Computed values

## ScNbN2 [P-3m1]
DFT (LDA) results
average DOS within approximately ±0.4 eV of the Fermi level: 0.203 states/eV per atom

## GaB3N3As [P3m1]
DFT-PBEsol results
Debye characteristic temperature from elastic data: 757.4 K